DFT results

Ba8Rh3Pd in R-3m, #166 | r2SCAN+rVV10 | incompressibility: 13 GPa
Ba5Mg4Ag in P4/mmm, #123 | DFT-r2SCAN | incompressibility: 18 GPa
FeGeOS in P2_12_12_1, #19 | DFT-r2SCAN | incompressibility: 48 GPa
C4HBr2NO2 in P2_1/c, #14 | r2SCAN+rVV10 | incompressibility: 16 GPa